compound  symmetry  system  theory  result
CuZnAs  F-43m  (110)-oriented surface, film thickness 8.1 Å  DFT-LDA  electron work function 4.8 eV
BaRh3B2  P6/mmm  Au incorporated on the Rh sublattice (Au_{Rh}), substituted fraction x = 1/18  r²SCAN  unit-cell edge length a 5.764 angstrom; length of lattice vector c 2.968 angstrom; average bond length at the dopant site (4 nearest neighbors) 2.322 angstrom; atomic volume change ΔΩ/Ω_0 1.032 %